{"formula": "BaMg2RhZn", "sg": "P4/mmm", "xc": "r2SCAN", "volume per atom [A^3/atom]": 25.4}
{"formula": "monoclinic KBrCl", "sg": "No. 12", "xc": "r2SCAN+rVV10", "splitting of the top two valence bands [eV]": 0.07}
{"formula": "monoclinic Cr3Te4", "xc": "r2SCAN+rVV10", "Cr 3d PDOS per atom integrated over occupied states": 4.9, "occupied Cr 3d band centre relative to EF [eV]": -2.41, "Te 5s PDOS per atom integrated over occupied states": 1.8, "occupied Te 5s band centre relative to EF [eV]": -11.69, "Te 5p PDOS per atom integrated over occupied states": 4.5, "occupied Te 5p band centre relative to EF [eV]": -3.35}
{"formula": "tetragonal Ni12In3Sb", "sg": "No. 123", "xc": "r2SCAN", "Sb 5s PDOS per atom integrated over occupied states": 1.6, "occupied Sb 5s band centre relative to EF [eV]": -10.83, "Sb 5p PDOS per atom integrated over occupied states": 3.5, "occupied Sb 5p band centre relative to EF [eV]": -5.34}
{"formula": "tetragonal Ta5VMn4", "sg": "No. 123", "xc": "r2SCAN + SOC", "magnetocrystalline anisotropy K [MJ/m³]": 0.16, "magnetocrystalline energy [meV per magnetic atom]": 0.15}
{"formula": "tetragonal LaAu3Al4", "sg": "No. 123", "xc": "r2SCAN", "real part of the dielectric constant at a wavelength of 633 nm": -5.0, "imaginary part of the dielectric constant at a wavelength of 633 nm": 9.6}
{"formula": "orthorhombic YZr2Ga", "sg": "No. 63", "xc": "r2SCAN", "avg. Bader charge (Y) [e]": 1.55, "avg. Bader charge (Zr) [e]": 0.25, "avg. Bader charge (Ga) [e]": -2.06}
{"formula": "hexagonal Ta2VB6", "sg": "No. 191", "xc": "r2SCAN", "ε″ (interband, 0.5 eV)": 174, "ε″ (interband, 0.75 eV)": 70, "ε″ (interband, 1 eV)": 44, "ε″ (interband, 1.25 eV)": 31, "ε″ (interband, 1.5 eV)": 24, "ε″ (interband, 2 eV)": 16}
{"formula": "monoclinic Nb2Co4Zn3", "sg": "No. 12", "xc": "r2SCAN", "Co–Co nearest-neighbor distance [Å]": 2.46, "minimum Co–Zn interatomic distance [Å]": 2.50, "minimum Nb–Co interatomic distance [Å]": 2.52}
{"formula": "monoclinic Li4CoCl6", "sg": "No. 9", "xc": "r2SCAN+U", "minimum Co–Cl interatomic distance [Å]": 2.26, "minimum Li–Cl interatomic distance [Å]": 2.39}
{"formula": "V3Cr2Ga", "sg": "P4/mmm", "xc": "r2SCAN", "V 3d PDOS per atom integrated over occupied states": 3.9, "occupied V 3d band centre relative to EF [eV]": -1.72, "Cr 3d PDOS per atom integrated over occupied states": 5.2, "occupied Cr 3d band centre relative to EF [eV]": -1.75, "Ga 4s PDOS per atom integrated over occupied states": 1.2, "occupied Ga 4s band centre relative to EF [eV]": -7.15}
{"formula": "orthorhombic SrRh2Al8", "sg": "No. 55", "xc": "r2SCAN", "volume per atom [A^3/atom]": 17.6}